First-principles data

According to HSE06 hybrid DFT, In4BiSb2Se (space group I-42m) (+2% biaxial strain in the (100) plane) has a theoretical E_g of 0.00 eV.
According to MACE-MPA-0 (machine-learned potential), KRbLaYTe4 (space group P2/m) has a bulk modulus B_0 of 23 GPa.
According to rVV10, Sb₂OSTe (space group C2/m, #12) has an electron effective mass of 0.35 m₀.
According to r2SCAN meta-GGA, Cd₄Zn₃S₅Te₂ (space group R3m, #160) ((0001) in-plane biaxial strain of +0.5%) has a lowest zone-center optical phonon frequency (negative if imaginary) of 17.86 cm⁻¹.
At the HSE06 hybrid DFT level, Cu₈Ag (space group I4/mmm, #139) shows a theoretical E_g of 0.00 eV.
According to PET-MAD-S 1.6 (machine-learned potential), Hf₂N₂S (space group P3̄m1, #164) (+0.75% strain applied along the [0001] axis) has a cell volume per atom of 14.2 A^3/atom.
According to r2SCAN meta-GGA, SrMgPdGe2 (space group I-4m2) has a basal-plane resistivity due to electron-phonon scattering at 300 K of 16.23 uOhm cm, a phonon resistivity ρ_ph parallel to c at T = 300 K of 18.96 uOhm cm, an electron-phonon interaction constant lambda of 0.266 and a 300 K electron mean free path of 12.06 nm.
At the SevenNet-0 (machine-learned potential) level, La₂Pt₂Zn (space group Immm, #71) (remark: doubtful: it relaxed to a cell whose proportions differ from the given one's by over 8%) shows a lowest zone-center optical phonon frequency (negative if imaginary) of 47.31 cm⁻¹.
According to r2SCAN meta-GGA, Ti₃VC₂As₂ (space group P3m1, #156) has an enthalpy of formation of -0.96 eV atom⁻¹.
According to HSE06 hybrid DFT, BaTiNb₂O₈ (space group C2/m, #12) has a theoretical minimum direct energy gap of 4.638 eV.
At the HSE06 hybrid DFT level, Cu₂CdSiSe₂Te₂ (space group C2, #5) shows a theoretical minimum direct energy gap of 1.362 eV.
According to DFT (PBEsol), zinc-blende SiGe (space group F-43m) (+1.2% shear strain between [001] and [110]) has a lowest zone-center optical phonon frequency (negative if imaginary) of 404.1 cm⁻¹, a directionally averaged lattice thermal conductivity κ_L at 300 K of 109.7 W m⁻¹ K⁻¹ and a Tr(κ_L)/3 at 300 K with zero isotopic mass variance of 150.2 W m⁻¹ K⁻¹.
According to DFT (PBEsol), Sn2GeSi (space group P-4m2) (-1.5% biaxial strain in the (001) plane) has a cell volume per atom of 27.2 A^3/atom.
At the DFT (PBEsol) level, BaCuAgGeS3Se (space group P1) (remark: without LO-TO splitting) shows a highest phonon wavenumber at q = 0 (without LO–TO splitting) of 379 cm⁻¹.
At the TM level, Nb₄GaC₂P (space group P6̄m2, #187) shows an enthalpy of formation of -0.78 eV atom⁻¹.
According to optPBE-vdW, Ti₂WNbRu₄ (space group P4/mmm, #123) has an enthalpy of formation of -0.33 eV atom⁻¹.